Computed values

Compound & Case & Theory & Remark & Result \\
\hline
α-cristobalite SiO2(101) with 4.9 single silanols per nm² & C atom (in C9H24N3Zr; bonded to 3 H and N; 3.9 Å above the adsorbate-free surface's top heavy atom; one of 2 alike) of the adsorbed product of the step O-H* + Zr(NEtMe)4 → O-Zr(NEtMe)3* + HNEtMe, coverage 0.61 per nm² & PBEsol ΔSCF on r2SCAN+rVV10 geometries & not checked against measurements; the product may have lower forms & C 1s binding energy minus that of C bonded to 3 H and N in gas-phase Zr(NEtMe)4 -0.05 eV \\
clean monoclinic HfO$_2$(-111) slab & C atom (bonded to H and 2 C, and to Hf of the surface) of intact adsorbed acetylacetone (enol), coverage 0.76 per nm² & HSE06 ΔSCF on r2SCAN+rVV10 geometries & not checked against measurements; at best metastable, as a reacted form is lower & C 1s core-electron binding energy shift (ΔCEBE) from the C whose bonded neighbours are H and 2 C in gas-phase H(acac) -0.73 eV \\
Ru(0001) with a quarter monolayer of atomic oxygen adsorbed at hcp hollows in a (2×2) arrangement & C atom (in C14H17Ru; bonded to 3 C and Ru; one of 2 alike) of the adsorbed product of the step Ru(EtCp)2 → C14H17Ru* + H* (Ru(EtCp)2 dissociates at a C-H bond of an ethyl's CH3), coverage 0.99 per nm² & r2SCAN ΔSCF on r2SCAN+rVV10 geometries & not checked against measurements; the product may have lower forms; the hole is probably overscreened in this small cell & core-level C 1s binding-energy shift (relative to C bonded to 3 C and Ru in gaseous Ru(EtCp)2, after adding the adsorbate-free surface's work function) 0.03 eV; final-state (screening) part of the C 1s shift (relative to C bonded to 3 C and Ru in gaseous Ru(EtCp)2, after adding the adsorbate-free surface's work function) -1.38 eV \\
Mo(110) (clean surface) & C atom (bonded to O and Mo; one of 3 alike) of intact adsorbed Mo(CO)6, coverage 0.89 per nm² & PBEsol ΔSCF on r2SCAN+rVV10 geometries & not checked against measurements; partly dissociated, with a bond stretched by over 18% & C 1s core-level shift (work function of the adsorbate-free surface added) with respect to C bound to O and Mo in gaseous molybdenum hexacarbonyl -2.61 eV \\